[HSE06 on r2SCAN geometries] a-InGaZnO4 (low density, 5.53 g/cc), Zn atom (bonded to 4 O; 3.51 Å from the defect) at an O vacancy (charge 0; the missing O was bonded to 1 In, 1 Ga and 1 Zn; nearest metals Zn at 1.4 Å, Ga at 1.7 Å, In at 1.9 Å, Zn at 2.8 Å and Zn at 3.4 Å) (remark: such values missed their lab check; a learned potential made the glass): quadrupole coupling C_Q of ⁶⁷Zn = 34.1 MHz
[r2SCAN+rVV10] PCl3 adsorbed on α-cristobalite SiO2(101) with 4.9 single silanols per nm², coverage 0.61 per nm², intact (remark: this method missed its lab check): adsorption energy (negative if bound) = -0.45 eV